- barium indate (Ba₂In₂O₅) [Pmm2, No. 25], substitutional cadmium on the indium site (Cd_{In}) (6-fold site), doped with 25% cadmium: r²SCAN lattice constant a 4.098 angstrom, b 8.792 angstrom, lattice parameter c 4.214 angstrom, ⟨d_NN⟩ (dopant site, 6-fold coordination) 2.228 angstrom, relative variation of the volume per atom 0.454 %
- TaNb₄Mn₅ [P4/mmm, No. 123], (101) surface, d_slab = 8.9 Å: GGA-PBEsol electron work function 3.96 eV
- tetragonal perovskite strontium hafnate: GGA-PBEsol mean atomic volume 13.4 A^3/atom
- CsFeMo₂O₈ [P-3m1, No. 164], neutral molybdenum vacancy (V_{Mo}), 36-atom host supercell: SOGGA (remark: not the ground state; doubtful) calculated largest gap near E_F 0.290 eV
- YHfN₂ [R-3m, No. 166], (11-20) surface, d_slab = 4.9 Å: r²SCAN surface energy 2.82 J/m²
- Ru₃Pt₂Ni [Cm, No. 8]: SevenNet-l3i5 (machine-learned potential) lowest ω_opt(Γ) (< 0 if imaginary) 61.98 1/cm
- Zr₃Ti₃Sn₂Pb [P-62m, No. 189]: LAK electronic DOS in a window of about ±0.4 eV centered on the Fermi energy 0.633 states/eV per atom
- CaScTiPt₂ [I-4m2, No. 119], (100) surface, d_slab = 6.6 Å: rev-vdW-DF2 electronic DOS in a window of about ±0.2 eV centered on the Fermi energy 1.136 states/eV per atom
- V₃Fe₃Al₂ [R3m, No. 160], neutral vanadium-on-aluminum antisite (next to 7 Fe and 7 V), vs. pure elements, 32 atoms/cell: GGA-PBEsol formation energy E_f 0.68 eV
- Co₃Pt₂Al, (110)-oriented film, t_film ≈ 8 Å, surface ∥ parent {110}_tet, Ti replacing the outermost Al: r²SCAN (remark: doubtful) electron work function 4.71 eV
- Fe₂Ga₂S₅ [P6₃/mmc, No. 194], free-standing 2D crystal, 2 monolayers: HISS (remark: not the ground state) maximum site-projected spin moment 3.659 μ_B
- Y₂ScCu₃ [P4/mmm, No. 123]: r2SCAN+D3(BJ)-ATM mean atomic volume 19.2 A^3/atom